{"compound": "CaB4S7", "space_group": "Pmn21", "system": "S-on-B antisite defect (SB), 4b site (0.12, 0.67, 0.37), under growth conditions most favorable to the defect", "method": "r2SCAN with HSE06 band edges", "remark": "further charges may be stable", "formation energy with Fermi level at valence band top (charge -3) [eV]": 10.88}